crystal  symmetry  method  result
trigonal Sc2SSeH2  No. 164  PBEsol  elastic tensor component C13 43.22 GPa; elastic tensor component C33 225.7 GPa; elastic tensor component C44 88.40 GPa; VRH Poisson's ratio 0.179; vL (polycrystal) 7.109 km/s; S-wave velocity of the polycrystalline material 4.446 km/s
trigonal Ge2Y2S5  No. 164  BEEF-vdW  elastic tensor component C13 12.68 GPa; elastic tensor component C33 36.91 GPa; elastic tensor component C44 5.59 GPa; VRH Poisson's ratio 0.291
trigonal ordered ZnSe0.5Te0.5  No. 156  PBEsol  elastic tensor component C13 32.20 GPa; elastic tensor component C33 110.0 GPa; elastic tensor component C44 20.86 GPa; VRH Poisson's ratio 0.304; vL (polycrystal) 4.008 km/s; S-wave velocity of the polycrystalline material 2.127 km/s
rhombohedral Ag3TaSSe3  No. 160  PBEsol  elastic tensor component C13 21.21 GPa; elastic tensor component C33 40.74 GPa; elastic tensor component C44 17.69 GPa; VRH Poisson's ratio 0.294; vL (polycrystal) 2.739 km/s; S-wave velocity of the polycrystalline material 1.479 km/s
trigonal MnTaGaC  No. 164  PBEsol  elastic tensor component C13 124.0 GPa; elastic tensor component C33 295.5 GPa; elastic tensor component C44 128.6 GPa; largest atomic spin magnetic moment 2.076 Bohr magnetons; VRH Poisson's ratio 0.252; vL (polycrystal) 5.716 km/s
tetragonal ordered Mg0.25Cd0.25Zn0.5Se  No. 111  PBEsol  elastic tensor component C13 48.48 GPa; elastic tensor component C33 77.24 GPa; elastic tensor component C44 27.56 GPa; VRH Poisson's ratio 0.339; vL (polycrystal) 4.127 km/s; S-wave velocity of the polycrystalline material 2.035 km/s
tetragonal ZrIrRhIn  No. 119  PBEsol  elastic tensor component C13 165.9 GPa; elastic tensor component C33 296.1 GPa; elastic tensor component C44 102.3 GPa; direction-averaged Drude plasma frequency 4.792 eV; basal-plane Drude plasma energy ħω_p 1.939 eV; Drude plasma energy ħω_p along the c axis 7.834 eV
rhombohedral LaYSeS  No. 160  PBEsol  elastic tensor component C13 75.27 GPa; elastic tensor component C33 117.3 GPa; elastic tensor component C44 70.22 GPa; direction-averaged Drude plasma frequency 3.958 eV; basal-plane Drude plasma energy ħω_p 4.426 eV; Drude plasma energy ħω_p along the c axis 2.797 eV